First-principles data

C15H12F2O2 (P-1, No. 2) by HSE06 -> computed smallest direct gap 4.06 eV, computed fundamental gap including spin–orbit effects 4.06 eV
Cs2LiFe(CN)6 (Fm-3m, No. 225) by HSE06 -> computed smallest direct gap 3.10 eV